Calculated properties

gaseous Al(CH2SiMe3)Cl2, name: dichloro(trimethylsilylmethyl)aluminium; ωB97M-V//ωB97X-D3(BJ); energy of the optimised, rearranged cation relative to the vertically ionised molecule -0.92 eV
gaseous InCl(NMe2), name: chloro(dimethylamido)indium; ωB97M-V//ωB97X-D3(BJ); E_cation(relaxed, weakly bound fragments) − E_cation(neutral geometry) -3.18 eV; anion energy change on optimisation from the neutral molecule's geometry -0.86 eV
gaseous Ir(OH)2, name: dihydroxoiridium; ωB97M-V//ωB97X-D3(BJ) (remark: a ground state's spin is unsure; spin-contaminated); E(cation//cation) − E(cation//neutral) -0.44 eV; anion energy change on optimisation from the neutral molecule's geometry -0.37 eV
gaseous Si(iPr)F3, name: trifluoro(isopropyl)silane; ωB97M-V//ωB97X-D3(BJ); E(cation//cation) − E(cation//neutral) -1.01 eV
gaseous TaOCl, name: chlorooxotantalum; ωB97M-V//ωB97X-D3(BJ) (remark: a ground state's spin is unsure; spin-contaminated; lacks the spin-orbit correction); E(cation//cation) − E(cation//neutral) -0.16 eV; anion energy change on optimisation from the neutral molecule's geometry -0.16 eV
gaseous (CH2SiH2)2, name: 1,3-disilacyclobutane; ωB97M-V//ωB97X-D3(BJ); E(cation//cation) − E(cation//neutral) -0.60 eV
gaseous Zr(OtBu)4, name: tetrakis(tert-butoxo)zirconium; ωB97M-V//ωB97X-D3(BJ); E(cation//cation) − E(cation//neutral) -0.77 eV
gaseous ZrI4, name: zirconium tetraiodide; ωB97M-V//ωB97X-D3(BJ); E(cation//cation) − E(cation//neutral) -0.42 eV; anion energy change on optimisation from the neutral molecule's geometry -0.43 eV
gaseous YH3, name: yttrium trihydride; ωB97M-V//ωB97X-D3(BJ); energy of the optimised, rearranged cation relative to the vertically ionised molecule -2.29 eV; anion energy change on optimisation from the neutral molecule's geometry -0.19 eV
gaseous SiFBrI2, name: bromofluorodiiodosilane; ωB97M-V//ωB97X-D3(BJ); E(cation//cation) − E(cation//neutral) -0.45 eV; anion energy change on optimisation from the neutral molecule's geometry -1.27 eV
gaseous SiCl2(NEtMe), name: dichloro(ethylmethylamido)silicon; ωB97M-V//ωB97X-D3(BJ); E(cation//cation) − E(cation//neutral) -1.18 eV; anion energy change on optimisation from the neutral molecule's geometry -1.13 eV
gaseous SnH3(SMe), name: trihydrido(methanethiolato)tin; ωB97M-V//ωB97X-D3(BJ); E(cation//cation) − E(cation//neutral) -0.31 eV
gaseous BMe2(AsH3), name: (arsine)dimethylboron; ωB97M-V//ωB97X-D3(BJ) (remark: the neutral has a lower form); E(cation//cation) − E(cation//neutral) -0.50 eV
gaseous Ni(OAc), name: (acetato)nickel; ωB97M-V//ωB97X-D3(BJ); E(cation//cation) − E(cation//neutral) -0.19 eV
gaseous Se(OH)(OEt), name: ethoxo(hydroxo)selenium; ωB97M-V//ωB97X-D3(BJ); E(cation//cation) − E(cation//neutral) -0.46 eV
gaseous Sc(OH), name: hydroxoscandium; ωB97M-V//ωB97X-D3(BJ) (remark: spin-contaminated; not a one-electron transition, so may not be a spectrum's first strong band); E(cation//cation) − E(cation//neutral) 0.00 eV
gaseous Ti(OiPr), name: isopropoxotitanium; ωB97M-V//ωB97X-D3(BJ) (remark: a ground state's spin is unsure); E(cation//cation) − E(cation//neutral) -0.24 eV; anion energy change on optimisation from the neutral molecule's geometry -0.05 eV
gaseous MoCl4Br, name: bromotetrachloromolybdenum; ωB97M-V//ωB97X-D3(BJ); E(cation//cation) − E(cation//neutral) -0.11 eV; anion energy change on optimisation from the neutral molecule's geometry -0.42 eV
gaseous HfCl2(NH2)2, name: diamidodichlorohafnium; ωB97M-V//ωB97X-D3(BJ); E(cation//cation) − E(cation//neutral) -0.73 eV
gaseous MoO2I, name: iododioxomolybdenum; ωB97M-V//ωB97X-D3(BJ); E(cation//cation) − E(cation//neutral) -0.27 eV
gaseous TeF4, name: tellurium tetrafluoride; ωB97M-V//ωB97X-D3(BJ); E(cation//cation) − E(cation//neutral) -0.52 eV; anion energy change on optimisation from the neutral molecule's geometry -1.19 eV
gaseous Zr(NMe2)(OH)3, name: (dimethylamido)trihydroxozirconium; ωB97M-V//ωB97X-D3(BJ); E(cation//cation) − E(cation//neutral) -0.69 eV
gaseous ZnCp, name: (cyclopentadienyl)zinc; ωB97M-V//ωB97X-D3(BJ); E(cation//cation) − E(cation//neutral) -0.38 eV; anion energy change on optimisation from the neutral molecule's geometry -0.57 eV
gaseous PtMe3(OH), name: hydroxotrimethylplatinum; ωB97M-V//ωB97X-D3(BJ); energy of the optimised, rearranged cation relative to the vertically ionised molecule -1.11 eV; E_anion(relaxed, weakly bound fragments) − E_anion(neutral geometry) -1.38 eV
gaseous WF3(NH2), name: amidotrifluorotungsten; ωB97M-V//ωB97X-D3(BJ); E(cation//cation) − E(cation//neutral) -1.22 eV; anion energy change on optimisation from the neutral molecule's geometry -0.36 eV
gaseous H2S2, name: disulfane; ωB97M-V//ωB97X-D3(BJ); E(cation//cation) − E(cation//neutral) -1.05 eV
gaseous GeH2(NH3), name: amminedihydridogermanium; ωB97M-V//ωB97X-D3(BJ); E(cation//cation) − E(cation//neutral) -0.61 eV
gaseous C2F5I, name: pentafluoroiodoethane; ωB97M-V//ωB97X-D3(BJ); E(cation//cation) − E(cation//neutral) -0.27 eV
gaseous SnCl2(NCMe), name: (acetonitrile)dichlorotin; ωB97M-V//ωB97X-D3(BJ); E(cation//cation) − E(cation//neutral) -1.05 eV; E_anion(relaxed, weakly bound fragments) − E_anion(neutral geometry) -1.10 eV
gaseous SiCl2(NiPr2), name: dichloro(diisopropylamido)silicon; ωB97M-V//ωB97X-D3(BJ); E(cation//cation) − E(cation//neutral) -1.20 eV; anion energy change on optimisation from the neutral molecule's geometry -1.19 eV
gaseous RhCp(CO)(PF3), name: carbonyl(cyclopentadienyl)(trifluorophosphine)rhodium; ωB97M-V//ωB97X-D3(BJ); E(cation//cation) − E(cation//neutral) -0.45 eV
gaseous Si(nPr)Cl2, name: dichloro(propyl)silicon; ωB97M-V//ωB97X-D3(BJ); E(cation//cation) − E(cation//neutral) -1.23 eV; anion energy change on optimisation from the neutral molecule's geometry -0.91 eV